| Crystal | Case | Theory | Remark | log10 of the uptake selectivity for Mo(110) over Si2N2O (ratio of rates) at 250 °C | log10 of the uptake selectivity for Mo(110) over Si2N2O (ratio of rates) at 400 °C | log10 of the uptake selectivity for Mo(110) over Si2N2O (ratio of rates) at 550 °C |
|---|---|---|---|---|---|---|
| bare Mo(110) versus amorphous Si2N2O with 1.7 NH2, 3.4 OH and 3.4 NH per nm² | initial uptake of MoF6 with no inhibitor, precursor at 10 Pa | transition-state theory on rev-vdW-DF2//r²SCAN+rVV10 (no better than guessing on published processes) | this method missed its lab check on sticking probabilities; first steps on ideal surfaces, not a film's selectivity; one patch of a glass that a learned potential made; the slab has a lower form; this approach missed its lab check on selectivity; uptake on Mo(110) may be too high | 3.3 | 3.7 | 4.0 |